First-principles data

Crystal  Symmetry  Method  Result
tetragonal HfRhPt$_{2}$  P4/mmm  DFT-r2SCAN  imaginary dielectric function ε$_{2}$ (interband only) at 0.5 eV 15; imaginary dielectric function ε$_{2}$ (interband only) at 0.75 eV 27; imaginary dielectric function ε$_{2}$ (interband only) at 1 eV 20; imaginary dielectric function ε$_{2}$ (interband only) at 1.25 eV 21; imaginary dielectric function ε$_{2}$ (interband only) at 1.5 eV 20; imaginary dielectric function ε$_{2}$ (interband only) at 2 eV 25
orthorhombic Cu$_{6}$ZnAl$_{5}$  Immm  DFT-r2SCAN  imaginary dielectric function ε$_{2}$ (interband only) at 0.5 eV 18; imaginary dielectric function ε$_{2}$ (interband only) at 0.75 eV 31; imaginary dielectric function ε$_{2}$ (interband only) at 1 eV 30; imaginary dielectric function ε$_{2}$ (interband only) at 1.25 eV 38; imaginary dielectric function ε$_{2}$ (interband only) at 1.5 eV 45; imaginary dielectric function ε$_{2}$ (interband only) at 2 eV 38
SrCa2GaN  P4/mmm  r2SCAN+rVV10  imaginary dielectric function ε$_{2}$ (interband only) at 3 eV 7.3; imaginary dielectric function ε$_{2}$ (interband only) at 5 eV 3.4
orthorhombic Ti$_{4}$Nb$_{4}$Ru  Fmmm  DFT-r2SCAN  imaginary dielectric function ε$_{2}$ (interband only) at 0.5 eV 129; imaginary dielectric function ε$_{2}$ (interband only) at 0.75 eV 86; imaginary dielectric function ε$_{2}$ (interband only) at 1 eV 55; imaginary dielectric function ε$_{2}$ (interband only) at 1.25 eV 39; imaginary dielectric function ε$_{2}$ (interband only) at 1.5 eV 33; imaginary dielectric function ε$_{2}$ (interband only) at 2 eV 23